DFT results

Si, arsenic-zinc pair (As_Si–Zn_Si), charge 0, spin 1/2, about Cs symmetry, nucleus: Si with 4 Si at 2.36 to 2.37 Å, 2.36 Å from the atom with the most spin, mean of 2 alike by HSE (remark: the isotropic part lacks core polarization) → ²⁹Si isotropic hf coupling (Axx + Ayy + Azz)/3 -8.92 MHz, anisotropic ²⁹Si hyperfine constant b (A∥ = a + 2b) -5.33 MHz